Q: What does r²SCAN give for SrZnAs2O7 (space group P2_1/c)?
A: The band gap pressure coefficient is 23.2 meV/GPa, the computed band gap volume deformation potential is -1.41 eV, the computed dE_g^dir/d ln V is -1.41 eV and the bulk modulus under hydrostatic loading is 61.0 GPa.